With HSE06, we obtain for monoclinic CsPH (C2/m, monoclinic) a mean electron effective mass of 0.86 m_e. Calculations on monoclinic Ga2LaAg3O6 (C2/m, monoclinic) with MGGAC yield a mean electron effective mass of 0.43 m_e.